KHgF₄ (I4/mcm) was studied in r2SCAN, where its enthalpy of formation equals -1.94 eV atom⁻¹.

Within r2SCAN+rVV10, C₁₅H₁₆N₂O₄ (P1̄) is found to have an enthalpy of formation of -0.28 eV atom⁻¹.

C₁₀H₁₄NO₅P (P2₁) was studied in r2SCAN+rVV10, where its enthalpy of formation equals -0.50 eV atom⁻¹.

La₂PdAgGe₂ (P6̄m2) was studied in r2SCAN, where its enthalpy of formation equals -0.85 eV atom⁻¹.